Calculated properties

Crystal & Symmetry & Functional & r2SCAN band gap with spin-orbit coupling [eV] & experiment \\
\hline
cesium rubidium lead bromide Cs₂RbPbBr₅ & #71 & r2SCAN+SOC & 2.40 & - \\
bismuth magnesium sulfide Bi₂MgS₄ & #12 & r2SCAN+SOC & 1.45 & - \\
NaSn₄(PO₄)₃ & #161 & r2SCAN+SOC & 4.12 & - \\
Fr₃GeS₃ & #12 & r2SCAN+SOC & 2.33 & - \\
ZnCo2Se4 & Fd-3m & r2SCAN+SOC & 0.34 & - \\
C6H8N2O6 & C2/c & r2SCAN+SOC & 3.39 & - \\
zinc beryllium sulfide ZnBeS₂ & #156 & r2SCAN+SOC & 3.56 & - \\
lithium thallium telluride LiTlTe₂ & #122 & r2SCAN+SOC & 0.81 & - \\
C₇H₁₀AgN₃O₃ & #2 & r2SCAN+SOC & 2.58 & - \\
elpasolite Cs₂KAlF₆ & - & r2SCAN+SOC & 7.97 & - \\
Ba₄AsI₅ & #12 & r2SCAN+SOC & 1.82 & - \\
La(SeO₃)F & #11 & r2SCAN+SOC & 4.62 & - \\
rubidium platinum phosphide Rb₂PtP₂ & #63 & r2SCAN+SOC & 0.80 & - \\
C₁₀H₈Cl₂N₂OPb & #5 & r2SCAN+SOC & 2.38 & - \\
intermetallic Cs₅CuBi₂ & #166 & r2SCAN+SOC & 0.82 & - \\
RbGe2N3 & Cmc21 & r2SCAN+SOC & 1.80 & - \\
indium tin fluoride InSnF₃ & #63 & r2SCAN+SOC & 1.83 & - \\
barium cadmium rhenium oxide Ba₄CdRe₂O₁₂ & #160 & r2SCAN+SOC & 2.31 & - \\
K₂AgAsCl₆ & #148 & r2SCAN+SOC & 1.79 & - \\
PdSi64 & R-3m & r2SCAN+SOC & 0.58 & - \\
Ba3SnNb2O9 & P-3m1 & r2SCAN+SOC & 1.34 & - \\
Zn2P2S6 & R-3 & r2SCAN+SOC & 2.57 & Zn2P2S6 (C2/m): optical gap = 3.4 eV \\
CsSnSeS₂ & #2 & r2SCAN+SOC & 1.79 & - \\
K2MnH9 & P-62m & r2SCAN+SOC & 4.35 & - \\